DFT results

O6 Sb2 Sn1 (space group C2/c, monoclinic), (001) biaxial strain, ε = -0.8% by r²SCAN -> d_max from O to its first coordination shell 2.089 Å, out-of-plane strain ε_⊥ for the (001) orientation 0.574 %
SbSe2 (space group P63/mmc) by r2SCAN+D3(BJ) -> mean density of states in a window of roughly ±0.2 eV centred on E_F 0.499 states/eV per atom, E − E(C2/m) 260.2 meV atom⁻¹
CsCrTe2 (space group R3m), +1% biaxial strain in the (0001) plane by PBEsol+SOC -> total magnetic moment per atom 0.75 μB per atom
Ag2 P2 Se7 (space group C2/m, monoclinic) by GGA-PBEsol -> average volume per atom 25.0 Å^3/atom
Mo1 P2 V1 (space group P6_3/mmc, hexagonal), constrained to the MnMoP2 lattice by GGA-PBEsol -> elastic constant C33 506.8 GPa, elastic constant C44 250.6 GPa, Voigt-Reuss-Hill Poisson ratio ν_VRH 0.258, longitudinal wave velocity of the polycrystalline aggregate 8.119 km s⁻¹, S-wave velocity of the polycrystalline material 4.635 km s⁻¹, Θ_D (elastic) 650.9 K
Se6 Sr1 W2 (space group C2/m, monoclinic) by r²SCAN -> density 6.288 g/cc, mean nearest-neighbor separation 2.529 Å, lattice parameter along the a axis 6.304 Å, unit cell dimension b 11.05 Å, cell parameter along the c axis 7.090 Å, conventional unit cell angle β 96.44 degrees
As2 Se3, isolated sheet by LDA -> CBM depth below vacuum 4.53 eV
Ni1 Pt5 Zn4 (space group P4/mmm, tetragonal) by PBEsol+DMFT -> maximum long-time d-shell magnetic moment in the paramagnetic phase 0.491 Bohr magnetons, largest instantaneous d-shell moment m_inst 1.046 Bohr magnetons, ratio of the quasiparticle effective mass to the band mass 1.689
Co2 Pb2 Ti3 Zr1 (space group Pm, monoclinic) by r²SCAN -> density 8.639 g/cc, mean nearest-neighbor separation 2.463 Å, lattice parameter along the a axis 5.669 Å, unit cell dimension b 3.885 Å, cell parameter along the c axis 6.698 Å, conventional unit cell angle β 91.55 degrees
Cr2 S8 Sr3 (space group R-3m, rhombohedral) by PBEsol+DMFT -> computed band-gap energy 0.00 eV
Cs3 Fr1 H4 O4 (space group P1, triclinic), P1 site ordering, fraction of unlike pairs = 40% by HSE06 -> density 4.827 g/cc, mean nearest-neighbor separation 1.657 Å, lattice parameter along the a axis 7.758 Å, unit cell dimension b 7.757 Å, cell parameter along the c axis 8.861 Å
Mg2 Pb3 S2 Se3 (space group Imm2, orthorhombic) by GGA-PBEsol -> hole effective mass (harmonic mean over directions) 0.292 m0
Al7 As6 N1 (space group R3m, rhombohedral) by PET-OMat-S (machine-learned potential) -> average volume per atom 21.6 Å^3/atom
Cr2Ni2C (space group R-3m), on the lattice of Cr2Rh2C by r²SCAN -> mean density of states in a window of roughly ±0.2 eV centred on E_F 1.102 states/eV per atom, spin polarization near the Fermi level 15.67 %, maximum site-projected spin moment 1.727 Bohr magnetons
Fe3 Pd4 (space group C2/m, monoclinic) by HSE06 -> total magnetic moment per atom 1.56 μB per atom
Bi4 Lu2 O9 (space group C2/m, monoclinic) by r²SCAN (remark: doubtful) -> hole effective mass (harmonic mean over directions) 2.867 m0